Task: estimate the DFT (PBEsol) result for SiGe (No. 164).
Answer: E_f 0.03 eV per atom

Q: What does DFT (PBEsol) give for hexagonal Laves phase Fe2Ti (+3.6% uniaxial strain along [0001], other dimensions held) (remark: doubtful)?
A: The magnetic moment is 0.87 μB/atom.